Calculated properties

| crystal | symmetry | system | functional | remark | result |
|---|---|---|---|---|---|
| Zr$_{2}$SnSiO$_{8}$ | I$\bar{4}$m2, no. 119 | - | DFT (PBE) | - | lattice constant a 6.803 Å; lattice constant c 6.438 Å; density 5.096 g/cm³; mean distance to the nearest neighbour 1.857 Å; shortest distance from Sn to its first shell of neighbours 1.934 Å; longest distance from Sn to its first shell of neighbours 1.934 Å |
| Ag$_{3}$Cl$_{2}$Br | I4/mmm, no. 139 | - | DFT (PBEsol) | - | elastic Debye temperature 146.0 K |
| ordered Ge$_{0.5}$Si$_{0.5}$O$_{2}$ | I$\bar{4}$, no. 82 | - | MS2 | doubtful: it includes the strain energy of another functional's geometry | formation energy -2.14 eV/atom |
| intermetallic CoCu | P4/nmm, no. 129 | - | DFT (PBEsol) | - | Drude plasma energy (along c) 5.738 eV; resistivity times mean free path, ρλ (mean over directions) 6.395 10⁻¹⁶ Ω m²; resistivity times mean free path, ρλ (in the basal plane) 5.716 10⁻¹⁶ Ω m²; resistivity times mean free path, ρλ (along c) 8.387 10⁻¹⁶ Ω m² |
| ScAlNb2O8 | C222 | +2.4% biaxial strain in the (010) plane | DFT (r2SCAN) | - | longest distance from Sc to its first shell of neighbours 2.120 Å; strain normal to the (010) plane -2.915 % |
| α-bismuth | - | -1.5% uniaxial strain along [1-100] | DFT (PBEsol) | - | mean transverse strain 0.553 % |
| ordered Ta$_{0.5}$Nb$_{0.5}$C | Imm2, no. 44 | - | PET-OMAD-S (machine-learned potential) | - | formation energy -0.26 eV/atom |
| intermetallic NiPtCuAl | F$\bar{4}$3m, no. 216 | - | DFT (LDA) | - | density of states within about 0.2 eV of the Fermi level 0.499 states/eV per atom; mean Fermi velocity 6.405 10⁵ m/s |